* amorphous indium-zinc oxide (2:1 In:Zn), O atom (of a hydroxyl; neighbours Zn at 1.98 Å (which has 4 O), Zn at 2.15 Å (5 O), In at 2.30 Å (5 O); H at 0.968 Å; 0.97 Å from the defect) at interstitial H (charge -1; as a hydroxyl; nearest metals Zn at 2.3 Å, Zn at 2.5 Å, In at 2.7 Å, In at 2.9 Å and In at 2.9 Å): r2SCAN ΔSCF (remark: a learned potential made the glass; it may ionize in a larger cell; metals trap two of the electrons, and in HSE06 such forms are almost never as stable as charge +1; includes a lasting rearrangement of the glass; without the cell's charged background, about 0.2 eV higher per unit of positive charge) core-level O 1s binding-energy shift (relative to its element's mean in the defect-free film) 1.29 eV
* CoSi₂ (Fm3̄m, no. 225), O atoms randomly occupying interstitial sites, 2.9 per 100 lattice sites: r2SCAN on PBEsol geometries density of states at the Fermi level 0.28 states/(eV atom)
* clean Co(0001), C atom (in CH3Al; bonded to 3 H and Al) of reacted AlMe3 (split into CH3Al (on Co) and 2 × CH3 (on Co)), coverage 1.19 per nm²: r2SCAN ΔSCF on r2SCAN+rVV10 geometries (remark: its lab check passed, but had no case like this; other products may be lower; the hole is probably overscreened in this small cell) core-level C 1s binding energy (from the Fermi level, calibrated to one measured line) 283.81 eV
* H₃O⁺-assisted hydrolysis of Si(OH)F₂–OSi(OH)₃ (a cluster mimicking SiO₂) at the Si–O bond in water, 3 further explicit waters, etchant at 1 mol/L, associative path: ωB97M-V/SMD//B3LYP-D4 (remark: this method missed its lab check; the change with temperature is unreliable; probably too high, as the hydronium must stay beside the bond) Gibbs energy barrier at 80 °C (largest rise from the reactants or any minimum reached first) 86.0 kJ/mol, log10 of the Eyring rate per bond in s⁻¹ (80 °C, 1 mol/L of etchant) 0.1, Gibbs energy barrier at 160 °C (largest rise from the reactants or any minimum reached first) 103.1 kJ/mol, log10 of the Eyring rate per bond in s⁻¹ (160 °C, 1 mol/L of etchant) 0.5
* hydroxylated (0001) surface of α-Al₂O₃ with a bridging OH density of 15.3 nm⁻², F atom (bonded to W; accepting an H bond from O; one of 5 alike) of intact adsorbed WF6, coverage 0.73 per nm²: HSE06 ΔSCF on r2SCAN+rVV10 geometries (remark: its lab check passed, but had no case like this; a bond of the surface opens; less sure, as electrons probably drifted into a level that the hole pulls down) core-level F 1s binding energy (from the vacuum level of the adsorbate-free surface, calibrated to one measured line) 689.38 eV
* thermal atomic layer deposition of IrSi on the silicon-terminated IrSi(011) surface (lattice parameters b < a < c) from IrF₆ followed by SiHCl₃ and then H₂, doses: 10 Pa for 2 s then 100 Pa for 10 s then 100 Pa for 10 s, with 5 s purges: a mean-field microkinetic model on rev-vdW-DF2 (worse than guessing on published processes) (remark: this model missed its lab check; saturation is unsure, as dense layers rebuild the surface; self-limited growth, off the film's composition) net Ir growth per cycle (200 °C) 1.0 atoms/nm², net Si growth per cycle (200 °C) 0.00 atoms/nm², net Ir growth per cycle (300 °C) 1.3 atoms/nm², net Si growth per cycle (300 °C) 0.00 atoms/nm², net Ir growth per cycle (400 °C) 1.4 atoms/nm², net Si growth per cycle (400 °C) 0.0063 atoms/nm²
* a-In–Ga–Zn–O with cation ratio In:Ga:Zn = 2:1:1, O atom (bonded to 2 In and 2 Ga; 3.39 Å from the defect) at an O vacancy holding one H (charge +1; as H on metal; the missing O was bonded to 1 In, 1 Ga and 1 Zn; nearest metals Zn at 1.7 Å, In at 2.1 Å, Ga at 2.5 Å, Ga at 3.0 Å and Zn at 3.6 Å): r2SCAN (remark: not checked against measurements; a learned potential made the glass; includes a lasting rearrangement of the glass; without the cell's charged background, about 0.2 eV higher per unit of positive charge; with the core hole its sign may differ) initial-state O 1s binding-energy shift (relative to its element's mean in the defect-free film) 0.45 eV, initial-state O 1s binding-energy shift (relative to the same atom without the defect) 0.56 eV
* Al(CH3)2Cl adsorbed on Al-terminated θ-CuAl2(001) precovered with 6.8 CH3 per nm², 1.46 nm² cell: rev-vdW-DF2 (remark: the surface itself rearranges) net Bader charge on the adsorbate -0.01 e, work function change on adsorption 0.25 eV, highest harmonic wavenumber of the adsorbate 3014 cm-1